Relaxed structures from a DFT study of these cases:
- B on Si's site with added H near the interface of nitrided SiO2 on 4H-SiC(11-20)
- B on Si's site near the interface of nitrided SiO2 on 4H-SiC(11-20)

They can include metastable forms and reference structures, such as a clean host or a free molecule. Learned potentials proposed many of the starting structures, and made any amorphous part.

A periodic cell (BC68H5N12O60Si106, charge +1, net moment 1 μB), relaxed in HSE06:
252
Lattice="10.6618 0 0 0 10.0772 0 0.2082 1.0451 27.3764" pbc="T T T"
Si 2.63 0.164 0.614
C 2.72 2.123 0.581
Si 8.011 0.396 0.738
Si 0.947 2.874 0.653
Si 9.95 5.38 0.688
Si 6.195 7.808 0.724
C 6.3 9.681 0.719
Si 6.26 2.843 0.799
Si 4.588 5.275 0.795
Si 0.936 7.836 0.784
N 7.844 2.141 0.931
N 0.871 4.634 0.868
N 6.208 4.593 0.916
N 4.628 7.025 0.928
N 10.014 7.127 0.917
N 1.005 9.597 0.873
C 0.037 2.118 2.146
C 8.932 4.658 2.131
C 3.617 9.648 2.141
Si 0.073 0.229 2.184
Si 5.374 0.253 2.212
Si 3.579 2.734 2.212
Si 8.908 2.767 2.186
C 3.579 4.63 2.234
Si 1.816 5.263 2.212
Si 7.163 5.273 2.207
C 1.876 7.143 2.23
C 7.207 7.16 2.163
Si 3.647 7.741 2.219
Si 8.981 7.788 2.189
C 8.961 9.69 2.167
C 5.342 2.135 2.26
Si 2.718 0.206 3.716
Si 8.068 0.237 3.738
C 2.69 2.105 3.738
Si 0.916 2.74 3.727
Si 9.821 5.271 3.726
Si 6.299 7.786 3.735
C 6.286 9.678 3.739
C 8.061 2.139 3.76
Si 6.27 2.755 3.768
C 0.933 4.633 3.757
C 6.283 4.648 3.767
Si 4.494 5.263 3.767
C 4.519 7.163 3.777
C 9.832 7.172 3.758
Si 0.958 7.782 3.758
C 0.938 9.675 3.752
Si 0.059 0.227 5.286
Si 5.393 0.226 5.274
C 0.048 2.12 5.283
C 5.379 2.12 5.295
Si 3.598 2.738 5.276
Si 8.938 2.748 5.289
C 3.603 4.628 5.296
C 8.939 4.638 5.276
Si 1.828 5.261 5.284
Si 7.165 5.269 5.289
C 1.844 7.158 5.293
C 7.178 7.163 5.28
Si 3.621 7.784 5.293
Si 8.951 7.787 5.285
C 3.614 9.673 5.273
C 8.945 9.675 5.285
C 2.715 2.12 6.825
C 8.046 2.122 6.83
Si 0.941 2.744 6.813
Si 6.269 2.745 6.819
C 0.942 4.632 6.826
C 6.274 4.634 6.826
Si 4.498 5.263 6.822
Si 9.832 5.266 6.809
C 4.508 7.159 6.834
C 9.841 7.159 6.821
Si 0.954 7.783 6.818
Si 6.281 7.785 6.805
C 0.947 9.672 6.834
C 6.277 9.672 6.819
Si 2.722 10.304 6.813
Si 8.053 10.305 6.816
Si 1.835 5.264 8.35
Si 7.165 5.259 8.35
C 7.178 7.155 8.341
Si 8.954 7.779 8.345
Si 5.383 10.305 8.344
C 5.377 2.116 8.352
C 10.714 2.119 8.359
Si 3.605 2.746 8.358
Si 8.938 2.742 8.356
C 3.609 4.635 8.361
C 8.941 4.631 8.354
C 1.849 7.159 8.351
Si 3.619 7.786 8.36
C 3.609 9.675 8.364
C 8.946 9.668 8.363
Si 10.722 10.304 8.367
C 2.714 2.127 9.915
C 8.042 2.112 9.901
Si 0.937 2.743 9.889
Si 6.26 2.73 9.877
C 0.946 4.632 9.892
C 6.268 4.615 9.881
Si 4.502 5.267 9.886
Si 9.832 5.255 9.881
C 4.515 7.165 9.905
C 9.868 7.153 9.873
Si 0.982 7.783 9.882
Si 6.275 7.792 9.862
C 0.949 9.673 9.927
C 6.275 9.671 9.886
Si 2.725 10.308 9.903
Si 8.051 10.3 9.883
C 7.278 7.09 11.256
C 5.38 2.107 11.418
C 10.705 2.116 11.432
Si 8.922 2.723 11.435
C 8.932 4.61 11.429
C 3.628 4.66 11.434
Si 7.154 5.236 11.402
Si 1.843 5.262 11.413
C 1.877 7.17 11.416
Si 8.993 7.783 11.39
C 8.947 9.669 11.446
Si 5.387 10.271 11.424
Si 3.597 2.757 11.45
Si 3.676 7.795 11.464
C 3.599 9.684 11.458
Si 10.724 10.306 11.464
Si 9.842 5.264 12.926
C 9.902 7.167 12.928
Si 7.994 10.281 12.92
C 2.664 2.143 13.036
C 7.998 2.094 13.011
Si 0.895 2.728 12.982
Si 6.233 2.752 12.952
C 0.931 4.625 12.96
C 6.255 4.636 12.973
Si 4.5 5.316 12.984
C 4.682 7.22 13.032
Si 1.022 7.779 12.959
C 6.27 9.556 12.973
Si 2.713 10.338 13.001
C 0.939 9.671 13.085
B 6.159 7.903 13.259
N 7.221 7.199 14.067
N 5.225 2.126 14.239
N 2.053 7.103 14.206
N 10.563 2.018 14.302
N 3.495 4.632 14.29
Si 8.872 7.737 14.331
Si 1.884 5.374 14.389
Si 7.182 5.407 14.381
N 8.962 9.583 14.39
Si 5.346 10.442 14.364
Si 8.966 2.771 14.492
Si 3.646 2.88 14.459
C 8.954 4.681 14.502
Si 3.622 7.824 14.467
C 3.648 9.69 14.486
Si 10.672 10.374 14.565
H 8.405 9.847 15.213
H 3.143 10.041 15.393
O 6.381 10.123 15.576
O 0.872 5.208 15.68
O 9.499 7.097 15.693
H 8.406 2.257 15.763
O 6.431 5.054 15.759
Si 9.93 5.501 15.887
O 4.18 7.334 15.905
O 3.156 2.545 15.99
O 0.401 9.929 16.089
O 4.147 4.713 17.095
Si 5.723 5.095 17.198
Si 6.356 10.042 17.176
Si 3.331 3.356 17.407
O 9.519 5.084 17.384
Si 4.608 7.612 17.435
O 5.099 9.144 17.6
O 7.751 9.378 17.583
O 6.368 1.443 17.748
Si 0.523 10.005 17.74
O 5.816 6.595 17.775
O 0.401 1.476 18.119
O 1.893 3.602 18.063
O 6.417 4.021 18.17
O 1.935 9.443 18.269
O 4.218 2.562 18.509
O 3.391 7.351 18.452
O 10.048 9.184 18.551
Si 5.826 2.613 18.696
Si 0.937 2.702 19.013
Si 9.849 5.053 18.972
Si 8.502 9.314 19.018
O 0.41 6.065 19.305
O 10.297 3.565 19.405
Si 2.723 8.515 19.352
O 7.869 8.05 19.784
O 8.589 5.524 19.873
O 8.244 10.624 19.931
O 3.932 9.306 20.058
O 6.325 2.387 20.191
O 1.784 2.209 20.285
O 1.759 7.917 20.498
Si 0.632 6.795 20.741
Si 8.406 6.884 20.758
Si 7.192 1.251 20.956
O 9.873 7.417 21.214
O 6.122 10.198 21.421
Si 4.546 9.803 21.466
O 3.722 1.061 21.799
Si 2.333 1.862 21.754
O 1.004 5.719 21.89
O 7.441 6.638 22.013
O 8.039 1.996 22.113
O 1.169 0.991 22.474
O 4.31 8.621 22.535
O 2.654 3.18 22.635
O 9.671 4.129 22.666
O 6.992 4.243 22.943
Si 8.31 3.298 23.051
Si 10.833 5.169 23.173
Si 6.829 5.821 23.29
O 5.295 6.335 23.547
Si 4.932 7.909 23.841
O 10.179 6.383 23.983
O 6.387 8.547 24.066
Si 1.008 10.864 24.072
Si 2.316 3.408 24.201
O 1.211 4.566 24.239
O 10.119 10.746 24.434
O 1.887 9.609 24.536
O 8.555 2.792 24.573
O 7.689 6.01 24.656
O 1.634 2.08 24.815
O 7.549 10.529 25.033
O 3.594 3.748 25.107
Si 9.095 6.675 25.123
O 3.99 8.245 25.123
O 8.88 8.273 25.065
Si 8.879 1.344 25.201
Si 7.423 8.942 25.211
Si 2.833 9.185 25.772
Si 4.041 3.988 26.637
O 9.534 6.133 26.585
O 6.897 8.402 26.633
O 3.381 10.494 26.626
O 9.159 1.328 26.786
H 0.414 3.609 26.795
O 1.883 8.374 26.802
O 5.589 3.466 26.85
O 4.112 5.612 26.867
H 5.969 11.073 27.205

A periodic cell (BC68H5N12O60Si106), relaxed in HSE06:
252
Lattice="10.6618 0 0 0 10.0772 0 0.2082 1.0451 27.3764" pbc="T T T"
Si 2.636 0.165 0.62
C 2.726 2.126 0.584
Si 8.017 0.4 0.744
Si 0.953 2.877 0.659
Si 9.955 5.383 0.697
Si 6.203 7.811 0.734
C 6.306 9.684 0.722
Si 6.265 2.847 0.806
Si 4.594 5.278 0.802
Si 0.942 7.838 0.791
N 7.849 2.146 0.932
N 0.877 4.638 0.872
N 6.214 4.598 0.921
N 4.633 7.029 0.93
N 10.019 7.13 0.921
N 1.01 9.6 0.873
C 0.042 2.122 2.148
C 8.937 4.662 2.137
C 3.623 9.652 2.142
Si 0.079 0.233 2.188
Si 5.379 0.257 2.218
Si 3.584 2.738 2.219
Si 8.912 2.771 2.193
C 3.584 4.635 2.238
Si 1.821 5.267 2.22
Si 7.168 5.277 2.217
C 1.882 7.147 2.235
C 7.212 7.165 2.171
Si 3.653 7.745 2.226
Si 8.987 7.792 2.198
C 8.967 9.695 2.168
C 5.347 2.139 2.264
Si 2.723 0.211 3.722
Si 8.073 0.242 3.745
C 2.694 2.111 3.739
Si 0.92 2.745 3.735
Si 9.825 5.277 3.737
Si 6.304 7.791 3.749
C 6.291 9.684 3.741
C 8.066 2.144 3.763
Si 6.274 2.76 3.777
C 0.937 4.638 3.76
C 6.288 4.654 3.774
Si 4.498 5.268 3.775
C 4.524 7.168 3.78
C 9.836 7.178 3.763
Si 0.963 7.787 3.767
C 0.943 9.68 3.753
Si 0.064 0.233 5.292
Si 5.398 0.232 5.282
C 0.052 2.126 5.284
C 5.383 2.127 5.298
Si 3.603 2.744 5.284
Si 8.942 2.755 5.298
C 3.608 4.634 5.299
C 8.943 4.645 5.281
Si 1.831 5.267 5.294
Si 7.169 5.277 5.302
C 1.848 7.164 5.297
C 7.181 7.171 5.292
Si 3.626 7.79 5.301
Si 8.954 7.794 5.297
C 3.619 9.679 5.272
C 8.949 9.682 5.284
C 2.719 2.126 6.825
C 8.05 2.13 6.832
Si 0.944 2.75 6.821
Si 6.273 2.755 6.83
C 0.945 4.638 6.828
C 6.279 4.644 6.834
Si 4.501 5.271 6.831
Si 9.835 5.274 6.821
C 4.509 7.166 6.835
C 9.842 7.167 6.828
Si 0.955 7.79 6.828
Si 6.285 7.792 6.832
C 0.952 9.679 6.831
C 6.282 9.68 6.818
Si 2.726 10.31 6.818
Si 8.058 10.312 6.822
C 5.383 2.13 8.357
C 10.717 2.125 8.358
Si 3.608 2.752 8.365
Si 8.941 2.75 8.366
C 3.61 4.641 8.362
C 8.944 4.638 8.357
Si 1.836 5.272 8.359
Si 7.17 5.275 8.366
C 1.843 7.166 8.357
C 7.178 7.167 8.369
Si 3.621 7.793 8.369
Si 8.951 7.789 8.361
C 3.615 9.682 8.357
C 8.95 9.679 8.356
Si 0.063 10.309 8.371
Si 5.392 10.312 8.351
C 2.716 2.128 9.909
C 8.046 2.126 9.902
Si 0.938 2.747 9.897
Si 6.271 2.754 9.889
C 0.944 4.636 9.893
C 6.279 4.647 9.9
Si 4.506 5.278 9.89
Si 9.828 5.267 9.894
C 4.518 7.171 9.896
C 9.837 7.161 9.896
Si 0.961 7.787 9.893
Si 6.294 7.791 9.918
C 0.954 9.677 9.918
C 6.285 9.678 9.871
Si 2.73 10.308 9.904
Si 8.059 10.309 9.89
C 5.387 2.125 11.412
C 10.707 2.122 11.431
Si 8.92 2.734 11.448
Si 3.604 2.757 11.447
C 8.922 4.635 11.434
C 3.632 4.653 11.426
Si 1.848 5.262 11.416
Si 7.147 5.305 11.437
C 1.87 7.168 11.407
Si 8.936 7.794 11.419
C 3.618 9.688 11.441
C 8.951 9.681 11.424
Si 5.415 10.288 11.413
C 7.136 7.209 11.505
Si 3.672 7.791 11.453
Si 10.722 10.3 11.465
B 6.294 7.821 12.843
Si 9.855 5.27 12.929
C 9.894 7.157 12.939
C 6.303 9.567 12.915
C 2.674 2.137 13.025
C 8.016 2.097 13.017
Si 0.9 2.715 12.991
Si 6.255 2.74 12.956
C 0.941 4.618 12.96
C 6.271 4.63 12.995
Si 4.511 5.316 12.97
C 4.696 7.207 12.978
Si 1.023 7.783 12.955
Si 2.719 10.328 12.984
Si 8.047 10.258 12.972
C 0.958 9.671 13.067
N 5.242 2.099 14.233
N 2.081 7.094 14.19
N 7.249 7.208 14.205
N 10.576 2.006 14.303
N 3.516 4.622 14.283
N 9.019 9.581 14.321
Si 5.368 10.395 14.314
Si 3.668 2.862 14.441
Si 7.231 5.34 14.404
Si 1.907 5.37 14.377
Si 3.667 7.816 14.413
Si 8.968 7.844 14.373
C 3.661 9.674 14.449
Si 8.988 2.748 14.499
C 8.989 4.667 14.512
Si 10.607 10.335 14.543
H 6.747 7.546 15.028
H 3.165 10.017 15.364
O 6.337 10.032 15.56
O 0.907 5.2 15.683
O 9.572 7.113 15.714
H 8.416 2.274 15.778
O 6.463 5.062 15.79
Si 9.968 5.512 15.88
O 4.255 7.347 15.868
O 3.167 2.536 15.975
O 0.434 9.914 16.072
O 4.154 4.703 17.1
Si 6.364 10.026 17.146
Si 5.725 5.092 17.212
Si 3.341 3.336 17.387
O 9.545 5.085 17.381
Si 4.611 7.624 17.416
O 5.1 9.149 17.628
O 7.727 9.335 17.602
O 6.399 1.441 17.701
Si 0.518 9.992 17.704
O 5.809 6.596 17.785
O 0.392 1.46 18.119
O 1.909 3.579 18.062
O 6.418 4.019 18.188
O 1.927 9.451 18.283
O 3.377 7.352 18.413
O 4.232 2.533 18.484
O 10.05 9.17 18.539
Si 5.84 2.588 18.665
Si 0.943 2.68 19
Si 9.868 5.041 18.962
Si 8.508 9.295 19.007
O 0.429 6.049 19.31
Si 2.722 8.508 19.334
O 10.312 3.555 19.405
O 7.89 8.037 19.803
O 8.611 5.51 19.877
O 8.257 10.603 19.934
O 3.937 9.278 20.061
O 6.325 2.351 20.167
O 1.787 2.197 20.285
O 1.778 7.897 20.498
Si 0.652 6.779 20.741
Si 8.428 6.867 20.762
Si 7.197 1.23 20.942
O 9.895 7.395 21.229
O 6.127 10.182 21.426
Si 4.551 9.785 21.46
Si 2.339 1.849 21.748
O 3.724 1.042 21.796
O 1.023 5.704 21.897
O 7.461 6.621 22.021
O 8.034 1.988 22.102
O 1.175 0.985 22.48
O 4.317 8.611 22.542
O 2.669 3.163 22.637
O 9.673 4.122 22.661
O 6.995 4.232 22.948
Si 8.313 3.286 23.041
Si 0.178 5.156 23.17
Si 6.84 5.811 23.293
O 5.307 6.328 23.552
Si 4.941 7.902 23.847
O 10.188 6.366 23.989
O 6.396 8.538 24.076
Si 1.021 10.855 24.076
Si 2.327 3.396 24.201
O 1.212 4.544 24.237
O 10.134 10.738 24.445
O 1.899 9.598 24.538
O 8.564 2.781 24.563
O 7.699 5.997 24.662
O 1.652 2.067 24.821
O 7.562 10.52 25.032
O 3.6 3.75 25.111
Si 9.104 6.664 25.128
O 3.999 8.239 25.13
O 8.889 8.261 25.064
Si 8.889 1.338 25.203
Si 7.434 8.934 25.218
Si 2.843 9.181 25.78
Si 4.046 3.991 26.642
O 9.542 6.13 26.591
O 6.911 8.402 26.642
O 3.387 10.493 26.628
O 9.161 1.333 26.788
H 0.423 3.615 26.798
O 1.888 8.375 26.806
O 5.596 3.471 26.853
O 4.119 5.616 26.87
H 5.974 11.074 27.208

A periodic cell (BC68H5N12O60Si106, charge -1, net moment 1 μB), relaxed in HSE06:
252
Lattice="10.6618 0 0 0 10.0772 0 0.2082 1.0451 27.3764" pbc="T T T"
Si 2.632 0.171 0.623
C 2.721 2.134 0.584
Si 8.01 0.41 0.749
Si 0.947 2.887 0.664
Si 9.949 5.391 0.705
Si 6.199 7.82 0.738
C 6.3 9.695 0.721
Si 6.26 2.858 0.813
Si 4.588 5.289 0.807
Si 0.936 7.846 0.796
N 7.845 2.157 0.933
N 0.872 4.648 0.874
N 6.209 4.609 0.922
N 4.627 7.04 0.926
N 10.012 7.139 0.921
N 1.004 9.608 0.87
C 0.036 2.132 2.149
C 8.931 4.673 2.14
C 3.617 9.663 2.142
Si 0.074 0.243 2.192
Si 5.373 0.268 2.221
Si 3.578 2.749 2.224
Si 8.906 2.782 2.2
C 3.578 4.646 2.239
Si 1.815 5.277 2.226
Si 7.161 5.289 2.224
C 1.876 7.158 2.237
C 7.206 7.176 2.171
Si 3.647 7.756 2.229
Si 8.98 7.803 2.204
C 8.961 9.706 2.169
C 5.341 2.15 2.265
Si 2.715 0.224 3.727
C 2.687 2.123 3.739
Si 0.913 2.757 3.741
Si 9.818 5.29 3.746
C 6.284 9.697 3.739
Si 8.066 0.254 3.751
C 8.059 2.157 3.765
Si 6.267 2.773 3.784
C 0.93 4.65 3.762
C 6.282 4.667 3.776
Si 4.492 5.281 3.781
C 4.516 7.181 3.778
C 9.829 7.19 3.765
Si 0.955 7.8 3.773
Si 6.297 7.805 3.754
C 0.935 9.693 3.752
Si 0.055 0.246 5.298
Si 5.39 0.246 5.286
C 0.044 2.14 5.284
C 5.376 2.142 5.299
Si 3.595 2.758 5.289
Si 8.934 2.769 5.307
C 3.6 4.648 5.299
C 8.935 4.658 5.285
Si 1.824 5.281 5.301
Si 7.162 5.293 5.312
C 1.838 7.178 5.297
C 7.172 7.186 5.289
Si 3.617 7.804 5.303
Si 8.945 7.807 5.306
C 3.61 9.693 5.269
C 8.941 9.696 5.287
C 2.71 2.14 6.822
C 8.043 2.145 6.836
Si 0.936 2.764 6.828
Si 6.266 2.773 6.838
C 0.937 4.653 6.829
C 6.272 4.661 6.839
Si 4.494 5.287 6.838
Si 9.826 5.289 6.834
C 4.499 7.182 6.828
C 9.83 7.182 6.833
Si 0.942 7.805 6.834
Si 6.276 7.808 6.836
C 0.943 9.693 6.829
C 6.273 9.696 6.812
Si 2.717 10.324 6.822
Si 8.049 10.327 6.833
C 10.71 2.14 8.359
C 5.377 2.152 8.357
Si 3.602 2.769 8.368
Si 8.934 2.767 8.379
C 3.603 4.654 8.359
C 8.937 4.655 8.365
Si 1.829 5.287 8.366
Si 7.163 5.301 8.381
C 1.828 7.181 8.354
C 7.162 7.189 8.362
Si 3.607 7.807 8.366
Si 8.932 7.804 8.375
C 3.606 9.7 8.353
C 8.943 9.694 8.361
Si 5.387 10.334 8.351
Si 10.715 10.322 8.377
C 2.71 2.149 9.905
C 8.044 2.144 9.911
Si 0.933 2.763 9.904
Si 6.268 2.78 9.899
C 0.94 4.651 9.894
C 6.281 4.671 9.913
Si 4.504 5.295 9.891
Si 9.821 5.284 9.912
C 4.501 7.18 9.873
C 9.814 7.176 9.908
Si 0.94 7.8 9.897
Si 6.264 7.829 9.935
C 0.941 9.691 9.915
C 6.283 9.711 9.854
Si 2.715 10.33 9.904
Si 8.051 10.325 9.903
C 10.706 2.13 11.434
C 5.385 2.155 11.41
Si 3.608 2.778 11.446
C 8.922 4.649 11.45
C 3.639 4.671 11.427
Si 1.854 5.282 11.417
C 1.861 7.183 11.39
Si 3.674 7.826 11.427
C 3.6 9.719 11.429
C 8.946 9.69 11.438
Si 5.401 10.301 11.395
Si 8.917 2.745 11.467
Si 7.145 5.338 11.475
C 7.117 7.237 11.496
Si 8.919 7.802 11.458
Si 10.718 10.306 11.474
B 6.021 8.019 12.457
Si 9.865 5.278 12.948
C 4.654 7.231 12.941
Si 1.022 7.777 12.948
C 6.283 9.612 12.893
C 2.679 2.149 13.02
C 8.023 2.095 13.039
Si 0.907 2.72 12.992
Si 6.264 2.764 12.964
C 0.954 4.623 12.957
C 6.304 4.66 13.038
Si 4.542 5.336 12.97
C 9.902 7.161 12.956
Si 8.049 10.241 13.002
Si 2.712 10.341 12.974
C 0.963 9.669 13.065
N 5.242 2.106 14.227
N 2.082 7.083 14.186
N 10.597 1.987 14.302
N 3.548 4.628 14.277
Si 5.359 10.41 14.299
Si 3.679 2.872 14.43
Si 1.943 5.357 14.369
Si 3.657 7.823 14.39
N 9.034 9.55 14.352
C 3.656 9.683 14.441
Si 9.019 2.739 14.517
C 9.057 4.64 14.549
Si 7.294 5.313 14.52
Si 9.044 7.788 14.485
Si 10.613 10.318 14.541
N 7.503 7.026 14.621
H 6.679 7.604 14.675
H 3.16 10.023 15.358
O 6.333 10.055 15.547
O 1.015 5.09 15.706
O 9.908 7.105 15.726
H 8.456 2.249 15.794
O 6.466 4.778 15.816
O 4.254 7.343 15.843
Si 10.09 5.479 15.89
O 3.164 2.533 15.963
O 0.459 9.914 16.077
O 4.152 4.677 17.137
Si 6.396 10.009 17.125
Si 5.741 5.012 17.216
Si 3.336 3.309 17.381
O 9.613 5.053 17.385
Si 4.663 7.583 17.377
O 5.163 9.1 17.627
O 7.778 9.348 17.58
O 6.41 1.411 17.726
O 5.858 6.54 17.712
Si 0.545 9.959 17.701
O 1.911 3.55 18.076
O 0.413 1.418 18.154
O 6.384 3.992 18.289
O 1.958 9.41 18.27
O 3.447 7.324 18.413
O 4.214 2.472 18.472
O 10.083 9.142 18.554
Si 5.816 2.54 18.687
Si 0.958 2.65 19.015
Si 9.906 5.011 18.963
Si 8.533 9.279 18.992
O 0.471 6.013 19.323
Si 2.769 8.475 19.314
O 10.331 3.525 19.434
O 7.91 8.016 19.783
O 8.647 5.492 19.875
O 8.267 10.572 19.945
O 3.963 9.268 20.059
O 6.279 2.278 20.197
O 1.812 2.176 20.302
O 1.824 7.868 20.486
Si 0.684 6.766 20.737
Si 8.456 6.854 20.745
Si 7.2 1.188 20.95
O 9.923 7.386 21.216
Si 4.567 9.757 21.466
O 6.149 10.132 21.465
O 3.741 1.013 21.819
Si 2.361 1.828 21.76
O 1.044 5.704 21.912
O 7.489 6.614 22.011
O 8.043 1.973 22.096
O 1.186 0.976 22.493
O 4.312 8.582 22.546
O 2.691 3.144 22.65
O 9.682 4.117 22.655
O 7.007 4.226 22.934
Si 8.322 3.275 23.026
Si 0.186 5.149 23.171
Si 6.858 5.805 23.279
O 5.323 6.316 23.547
Si 4.943 7.886 23.851
O 10.199 6.357 23.996
O 6.393 8.531 24.083
Si 1.03 10.847 24.087
Si 2.336 3.385 24.208
O 1.212 4.525 24.238
O 1.906 9.587 24.544
O 10.143 10.734 24.458
O 8.571 2.776 24.552
O 7.709 5.987 24.654
O 1.665 2.057 24.834
O 7.569 10.516 25.021
O 3.604 3.755 25.116
Si 9.109 6.658 25.128
O 4.001 8.226 25.136
O 8.888 8.255 25.059
Si 8.891 1.337 25.203
Si 7.436 8.931 25.22
Si 2.848 9.174 25.79
O 9.54 6.133 26.595
O 6.915 8.411 26.646
O 3.387 10.492 26.631
Si 4.043 3.999 26.65
O 9.151 1.341 26.788
H 0.42 3.628 26.799
O 1.885 8.375 26.813
O 5.594 3.481 26.856
O 4.116 5.625 26.871
H 5.968 11.085 27.208
